First-principles data

| Compound | Method | Remark | E(substitutional Ge) − E(most stable Ge state there) [eV] | Substitutional germanium–rhodium vacancy pair energy relative to the most stable germanium state there [eV] |
|---|---|---|---|---|
| lattice diffusion of Ge in fcc Rh | DFT-PBEsol | the same calculation in r2SCAN missed its lab check | 0.00 | 1.81 |